According to revPBE, titanium orthosilicate in Cmmm (+4.5% uniaxial deformation along [001]) has a strain energy of 22.14 meV per atom and an applied uniaxial stress (σ > 0 for tension) of 16.00 GPa.
According to MACE-MPA-0 (machine-learned potential), InAuCoZr2 in Cmmm has a heat of formation of -0.49 eV per atom.
At the r2SCAN level, GaInPSb in P3m1 shows a near-Fermi-level density of states (DOS, window half-width ≈ 0.2 eV) of 0.128 states/eV per atom.
According to rev-vdW-DF2, WMoS2Se2 in P3m1 (+4.5% biaxial strain in the (0001) plane) has a volume per atom of 20.7 A^3/atom.
At the PET-OMat-S (machine-learned potential) level, ZrTiC2 in P63mc shows a compression modulus of 149 GPa.
According to MACE-MPA-0 (machine-learned potential), FeMn3Ge4 in R3 has an elastic stiffness constant C44 of 71.40 GPa, a Poisson's ratio (Voigt–Reuss–Hill average) of 0.229, an aggregate compressional wave velocity VP of 5.056 km s⁻¹, an isotropic aggregate VS of 2.998 km s⁻¹ and a θD^el of 416.6 K.
At the PBEsol level, Ti3CN2 in I4/mmm shows a product of resistivity and electron mean free path along the c direction of 11.21 10⁻¹⁶ Ω m².
According to PBE, WO3 in Cmcm (-3% uniaxial strain along [100]) has a strain energy of 6.075 meV per atom and an applied uniaxial stress (σ > 0 for tension) of -4.550 GPa.
According to r2SCAN, BiLiTl2Cl6 in P4/mmm has a CBM effective mass of 0.21 m_0.
At the PBEsol level, YScGaN3 in Imm2 (at 5 GPa) shows a CBM effective mass of 0.33 m_0.
At the r2SCAN level, Ti3SrBa2O9 in Cmmm (10 GPa) shows a unit cell dimension a of 5.527 angstrom, a b lattice parameter of 16.56 angstrom, a lattice constant c of 3.904 angstrom, a theoretical density of 6.038 g cm⁻³, an avg. NN distance rNN of 2.108 angstrom and a shortest bond length from Sr to its first coordination sphere of 2.707 angstrom.
According to PBEsol, Ni2MnCo2Fe5 in P4/mmm (-3% uniaxial deformation along [100]) has a near-Fermi-level density of states (DOS, window half-width ≈ 0.2 eV) of 1.232 states/eV per atom, a spin polarisation in the vicinity of the Fermi level of -41.49 %, a largest atomic spin magnetic moment of 2.659 μ_B, a strain energy of 0.661 meV per atom and an applied uniaxial stress (σ > 0 for tension) of -0.193 GPa.